Calculated properties

Within PBEsol, CaTiF6 (Fm-3m, cubic) (biaxial ε∥ = +1%, (001) plane) is found to have a strain energy Es of 1.723 meV per atom and a half-trace of the in-plane stress tensor (compression negative) of 1.576 GPa.

ordered TiIn0.5Al0.5 (P4/mmm, tetragonal) (biaxial ε∥ = +1.6%, (100) plane) was studied in MACE-MPA-0 (machine-learned potential), where its strain energy Es equals 5.987 meV per atom and its half-trace of the in-plane stress tensor (compression negative) equals 3.335 GPa.

Pt2Al (Pnma, orthorhombic) (biaxial ε∥ = +2.4%, (010) plane) was studied in EAM (force field) (remark: doubtful: it relaxed to a cell whose proportions differ from the given one's by over 8%), where its strain energy Es equals 9.773 meV per atom and its half-trace of the in-plane stress tensor (compression negative) equals 3.958 GPa.

Within BEEF-vdW, MoO3 (Cmcm, orthorhombic) (ε_[010] = +1%, uniaxial) (remark: doubtful: it relaxed to a cell whose proportions differ from the given one's by over 8%) is found to have a strain energy Es of -0.072 meV per atom and a uniaxial stress (tension positive) of 0.187 GPa.

Within PET-OMat-S (machine-learned potential), Ni3PdPt4Pb4 (I4mm, tetragonal) (biaxially strained by +3% in the (100) plane, cell otherwise fixed) is found to have a strain energy Es of 19.68 meV per atom and a half-trace of the in-plane stress tensor (compression negative) of 5.176 GPa.

SrCu2O2 (I4_1/amd, tetragonal) (ε_[110] = +2.25%, uniaxial) was studied in MACE-MPA-0+D3(BJ) (machine-learned potential), where its strain energy Es equals 1.243 meV per atom and its uniaxial stress (tension positive) equals 1.222 GPa.

Pt5Ni2 (I4/mmm) (+1% uniaxial strain along [110]) was studied in MACE-MPA-0 (machine-learned potential), where its strain energy Es equals 0.630 meV per atom and its uniaxial stress (tension positive) equals 1.411 GPa.

Pt2Pd3Cu (P4/mmm) (+1.6% uniaxial strain along [100], other dimensions held) was studied in EAM (force field), where its strain energy Es equals 3.156 meV per atom and its uniaxial stress (tension positive) equals 4.294 GPa.

BaMn2Ge2 (I4/mmm, tetragonal) (biaxial ε∥ = -1%, (001) plane) was studied in PBEsol, where its strain energy Es equals 1.166 meV per atom and its half-trace of the in-plane stress tensor (compression negative) equals -0.942 GPa.

fcc Ar (Fm-3m, cubic) (biaxial ε∥ = +1.6%, (111) plane) was studied in PET-OMat-S+D3(BJ) (machine-learned potential), where its strain energy Es equals 0.261 meV per atom and its half-trace of the in-plane stress tensor (compression negative) equals 0.081 GPa.

orthorhombic NaBF4 (ε_[001] = +1.2%, uniaxial) was studied in MACE-MPA-0+D3(BJ) (machine-learned potential), where its strain energy Es equals 0.290 meV per atom and its uniaxial stress (tension positive) equals 0.615 GPa.

Within CHGNet 0.3.0 (machine-learned potential), GdY3Cu2O8 (Amm2, orthorhombic) (ε_[010] = +2%, uniaxial) is found to have a strain energy Es of 3.768 meV per atom and a uniaxial stress (tension positive) of 4.734 GPa.